Calculated properties

| Formula | Symmetry | Functional | n∞ | ion-clamped dielectric constant | Refractive index n (λ = 589 nm) | Double refraction at long wavelengths | Birefringence at 589 nm | Absorption threshold for vertical transitions at α = 1 μm⁻¹ [eV] |
|---|---|---|---|---|---|---|---|---|
| CsTlPb2Br6 | R3 | r²SCAN shifted to the HSE06 gap + spin-orbit coupling | 2.17 | 4.71 | 2.41 | 0.049 | 0.046 | 1.84 |